At the DFT (PBEsol) level, monoclinic (P21/c) ZrO2 with Ga on 9.38% of the cation sites and V on 9.38% of the cation sites (stress-free, one quasi-random Zr26Ga3V3O64 cell) (remark: not checked against measurements) shows a direction-averaged optical permittivity of 5.54.
According to r2SCAN+rVV10, polar Pca2₁ Hf$_{0.5}$Zr$_{0.5}$O$_2$ containing Eu on 12.5% of cation sites together with compensating O-site vacancies on 3.12% of O sites (zero stress, one Hf$_{14}$Zr$_{14}$Eu$_4$O$_{62}$ special quasirandom structure (SQS)) (remark: not checked against measurements) has a direction-averaged optical permittivity of 4.76.
At the HSE06 hybrid DFT level, polar orthorhombic (Pca21) ZrO2 with Ca on 6.25% of the cation sites and Mo on 6.25% of the cation sites (stress-free, one quasi-random Zr28Ca2Mo2O64 cell) (remark: not checked against measurements) shows a direction-averaged optical permittivity of 4.71.
At the DFT-LDA level, P42/nmc tetragonal Hf$_{0.5}$Zr$_{0.5}$O$_2$:(La,H), La on 3.12% of cation sites, H on 1.56% of anion sites (zero stress, one Zr$_{16}$Hf$_{15}$LaO$_{63}$H special quasirandom structure (SQS)) (remark: not checked against measurements) shows a direction-averaged optical permittivity of 5.41.
At the DFT (PBEsol) level, Ho-doped monoclinic ZrO$_2$ (P21/c) with Ho on 6.25% of cation sites and charge-compensating vacancies on 1.56% of O sites (zero stress, one Zr$_{30}$Ho$_2$O$_{63}$ special quasirandom structure (SQS)) (remark: not checked against measurements) shows a direction-averaged optical permittivity of 5.20.
At the DFT-LDA level, Y,Si-codoped polar orthorhombic (Pca2_1) ZrO$_2$ with Y on 12.5% and Si on 6.25% of the cation sites and compensating vacancies on 3.12% of the O sites (zero stress, one Zr$_{26}$Y$_4$Si$_2$O$_{62}$ special quasirandom structure (SQS)) (remark: not checked against measurements; the polar phase is strongly distorted) shows a direction-averaged optical permittivity of 5.17.
According to DFT-LDA, t-HfO$_2$:Lu (P42/nmc) with 6.25% Lu on the cation sublattice and 1.56% charge-compensating V_O on the O sublattice (film constrained in plane to the (111) net of the polar phase, biaxially strained by -2%, own lowest-energy orientation, alloy modeled by one Hf$_{30}$Lu$_2$O$_{63}$ SQS) (remark: not checked against measurements; the tetragonal cell is distorted, and is tetragonal only on average) has a direction-averaged optical permittivity of 5.13.
According to DFT-LDA, Eu-doped monoclinic HfO$_2$ (P21/c) with Eu on 18.8% of cation sites and charge-compensating vacancies on 4.69% of O sites (zero stress, one Hf$_{26}$Eu$_6$O$_{61}$ special quasirandom structure (SQS)) (remark: not checked against measurements) has a direction-averaged optical permittivity of 4.82.
At the DFT-LDA level, polar orthorhombic (Pca21) Hf$_{0.5}$Zr$_{0.5}$O$_2$ with Ga on 6.25% of the cation sites and P on 6.25% of the cation sites (zero stress, one Hf$_{14}$Zr$_{14}$Ga$_2$P$_2$O$_{64}$ special quasirandom structure (SQS)) (remark: not checked against measurements) shows a direction-averaged optical permittivity of 5.13.
According to HSE06 hybrid DFT, P42/nmc tetragonal Hf$_{0.5}$Zr$_{0.5}$O$_2$:(La,F), La on 12.5% of cation sites, F on 6.25% of anion sites (zero stress, one Hf$_{14}$Zr$_{14}$La$_4$O$_{60}$F$_4$ special quasirandom structure (SQS)) (remark: not checked against measurements; the tetragonal cell is distorted, and is tetragonal only on average) has a direction-averaged optical permittivity of 4.35.
At the HSE06 hybrid DFT level, P42/nmc tetragonal Hf$_{0.5}$Zr$_{0.5}$O$_2$:(Ga,F), Ga on 3.12% of cation sites, F on 1.56% of anion sites (zero stress, one Zr$_{16}$Hf$_{15}$GaO$_{63}$F special quasirandom structure (SQS)) (remark: not checked against measurements; the tetragonal cell is distorted, and is tetragonal only on average) shows a direction-averaged optical permittivity of 4.49.
At the HSE06 hybrid DFT level, polar orthorhombic (Pca21) HfO$_2$ with Sr on 6.25% of the cation sites and Mo on 6.25% of the cation sites (zero stress, one Hf$_{28}$Sr$_2$Mo$_2$O$_{64}$ special quasirandom structure (SQS)) (remark: not checked against measurements) shows a direction-averaged optical permittivity of 4.49.
At the DFT (PBEsol) level, the P21/c polymorph of HfO$_2$ with an overall cation-site La occupancy of 6.25%, a compensating O-site vacancy fraction of 1.56% and the dopants ordered to fill contiguous cation planes one at a time, perpendicular to the polar polymorph's c axis (relaxed lattice, Hf$_{30}$La$_2$O$_{63}$ simulation cell) (remark: not checked against measurements) shows a direction-averaged optical permittivity of 4.94.
According to HSE06 hybrid DFT, polar orthorhombic (Pca21) Hf$_{0.5}$Zr$_{0.5}$O$_2$ with Ca on 6.25% of the cation sites and Ta on 12.5% of the cation sites (zero stress, one Hf$_{13}$Zr$_{13}$Ta$_4$Ca$_2$O$_{64}$ special quasirandom structure (SQS)) (remark: not checked against measurements) has a direction-averaged optical permittivity of 4.56.
At the DFT (PBEsol) level, polar orthorhombic (Pca21) Hf0.5Zr0.5O2 with Al on 3.12% of the cation sites, Gd on 3.12% of the cation sites and compensating vacancies on 1.56% of the O sites (stress-free, one quasi-random Hf15Zr15AlGdO63 cell) (remark: not checked against measurements) shows a direction-averaged optical permittivity of 5.21.
According to HSE06 hybrid DFT, Ba-doped monoclinic Hf$_{0.75}$Zr$_{0.25}$O$_2$ (P21/c) with Ba on 6.25% of cation sites and charge-compensating vacancies on 3.12% of O sites (zero stress, one Hf$_{23}$Zr$_7$Ba$_2$O$_{62}$ special quasirandom structure (SQS)) (remark: not checked against measurements) has a direction-averaged optical permittivity of 4.29.
According to r2SCAN+rVV10, monoclinic (P21/c) ZrO$_2$ with V on 3.12% of cation sites and N on 1.56% of anion sites (zero stress, one Zr$_{31}$VO$_{63}$N special quasirandom structure (SQS)) (remark: not checked against measurements) has a direction-averaged optical permittivity of 4.99.
According to DFT-LDA, tetragonal (P42/nmc) ZrO2 with Zn on 6.25% of the cation sites and W on 6.25% of the cation sites (stress-free, one quasi-random Zr28Zn2W2O64 cell) (remark: not checked against measurements) has a direction-averaged optical permittivity of 5.63.
At the DFT (PBEsol) level, vacancy-compensated ZrO$_2$:Al (space group Pca21, 6.25 at.% Al on a cation basis, 1.56% of O sites empty, dopants filling neighboring cation planes ⊥ c in turn) (relaxed lattice, Zr$_{30}$Al$_2$O$_{63}$ simulation cell) (remark: not checked against measurements) shows a direction-averaged optical permittivity of 5.37.
According to HSE06 hybrid DFT, monoclinic ZrO$_2$ (P21/c) alloyed with Mg and W at 6.25% and 6.25% of the metal sites, respectively (zero stress, one Zr$_{28}$Mg$_2$W$_2$O$_{64}$ special quasirandom structure (SQS)) (remark: not checked against measurements) has a direction-averaged optical permittivity of 4.54.
According to r2SCAN+rVV10, ZrO$_2$ in the tetragonal P42/nmc phase with 9.38% lanthanum and 9.38% vanadium substitution on the cation sublattice (zero stress, one Zr$_{26}$La$_3$V$_3$O$_{64}$ special quasirandom structure (SQS)) (remark: not checked against measurements; the tetragonal cell is distorted, and is tetragonal only on average) has a direction-averaged optical permittivity of 5.17.
At the HSE06 hybrid DFT level, monoclinic (P21/c) HfO$_2$ with Se on 1.56% of the anion sites (relaxed lattice, Hf$_{32}$O$_{63}$Se simulation cell) (remark: not checked against measurements) shows a direction-averaged optical permittivity of 4.40.
According to DFT-LDA, Hf$_{0.5}$Zr$_{0.5}$O$_2$ in the tetragonal P42/nmc phase with 12.5% aluminum and 6.25% molybdenum substitution on the cation sublattice (zero stress, one Hf$_{13}$Zr$_{13}$Al$_4$Mo$_2$O$_{64}$ special quasirandom structure (SQS)) (remark: not checked against measurements; the tetragonal cell is distorted, and is tetragonal only on average) has a direction-averaged optical permittivity of 5.34.
According to r2SCAN+rVV10, polar orthorhombic (Pca21) Hf$_{0.5}$Zr$_{0.5}$O$_2$ with Ba on 3.12% of the cation sites and Ta on 6.25% of the cation sites (zero stress, one Zr$_{15}$Hf$_{14}$Ta$_2$BaO$_{64}$ special quasirandom structure (SQS)) (remark: not checked against measurements) has a direction-averaged optical permittivity of 4.95.
According to DFT (PBEsol), polar orthorhombic (Pca21) ZrO$_2$ with Mg on 6.25% of the cation sites and Mo on 6.25% of the cation sites (zero stress, one Zr$_{28}$Mg$_2$Mo$_2$O$_{64}$ special quasirandom structure (SQS)) (remark: not checked against measurements) has a direction-averaged optical permittivity of 5.68.
According to r2SCAN+rVV10, polar Pca2₁ Hf$_{0.25}$Zr$_{0.75}$O$_2$ containing Gd on 6.25% of cation sites together with compensating O-site vacancies on 1.56% of O sites (zero stress, one Zr$_{23}$Hf$_7$Gd$_2$O$_{63}$ special quasirandom structure (SQS)) (remark: not checked against measurements) has a direction-averaged optical permittivity of 4.92.
According to HSE06 hybrid DFT, polar Pca2₁ HfO$_2$ containing Ho on 12.5% of cation sites together with compensating O-site vacancies on 3.12% of O sites (zero stress, one Hf$_{28}$Ho$_4$O$_{62}$ special quasirandom structure (SQS)) (remark: not checked against measurements) has a direction-averaged optical permittivity of 4.30.
At the r2SCAN meta-GGA level, P42/nmc tetragonal ZrO$_2$:(Y,H), Y on 3.12% of cation sites, H on 1.56% of anion sites (zero stress, one Zr$_{31}$YO$_{63}$H special quasirandom structure (SQS)) (remark: not checked against measurements) shows a direction-averaged optical permittivity of 5.06.
According to HSE06 hybrid DFT, monoclinic Hf$_{0.5}$Zr$_{0.5}$O$_2$ (P21/c) alloyed with Si and Ce at 3.12% and 3.12% of the metal sites, respectively (zero stress, one Hf$_{15}$Zr$_{15}$SiCeO$_{64}$ special quasirandom structure (SQS)) (remark: not checked against measurements) has a direction-averaged optical permittivity of 4.37.
According to HSE06 hybrid DFT, monoclinic Hf$_{0.5}$Zr$_{0.5}$O$_2$ (P21/c) alloyed with Sc and P at 6.25% and 6.25% of the metal sites, respectively (zero stress, one Hf$_{14}$Zr$_{14}$Sc$_2$P$_2$O$_{64}$ special quasirandom structure (SQS)) (remark: not checked against measurements) has a direction-averaged optical permittivity of 4.23.
At the r2SCAN+rVV10 level, monoclinic (P21/c) Hf$_{0.5}$Zr$_{0.5}$O$_2$ with Al on 6.25% of cation sites and Cl on 3.12% of anion sites (zero stress, one Hf$_{15}$Zr$_{15}$Al$_2$O$_{62}$Cl$_2$ special quasirandom structure (SQS)) (remark: not checked against measurements) shows a direction-averaged optical permittivity of 4.65.
At the DFT (PBEsol) level, monoclinic (P21/c) ZrO2 with Pr on 12.5% of the cation sites and compensating vacancies on 3.12% of the O sites (stress-free, one quasi-random Zr28Pr4O62 cell) (remark: not checked against measurements) shows a direction-averaged optical permittivity of 5.17.